{"formula": "1L-palladium disulfide/1L-MoTeSe", "xc": "r2SCAN+rVV10", "binding energy Eb [meV/Å²]": 16.88, "d_int [angstrom]": 3.288, "interlayer dipole step [eV]": -0.048}
{"formula": "1L-gallium germanium telluride/1L-In2Se3-oct", "xc": "r2SCAN+rVV10", "remark": "unreliable, as it has next to no gap", "binding energy Eb [meV/Å²]": 13.53, "d_int [angstrom]": 3.643, "interlayer dipole step [eV]": -0.624}
{"formula": "1L-PbBi₂Te₄/1L-ZrSeS", "xc": "r2SCAN+rVV10", "binding energy Eb [meV/Å²]": 13.40, "d_int [angstrom]": 3.462, "interlayer dipole step [eV]": -0.122}
{"formula": "1L-W₀.₂₅Mo₀.₇₅Te₂/1L-platinum diselenide", "xc": "r2SCAN+rVV10", "binding energy Eb [meV/Å²]": 16.16, "d_int [angstrom]": 3.656, "interlayer dipole step [eV]": -0.19}